First-principles data

Q: What does HSE03 give for a 2D slab of Pd1 Te4 V1 (Cm) (2 layers) (remark: doubtful: this k-mesh is coarse for a metal)?
A: The work function is 4.76 eV.

Q: What does HSE give for Au1 Br2 Rb3 (Immm)?
A: The volume is 43.4 Å³ per atom.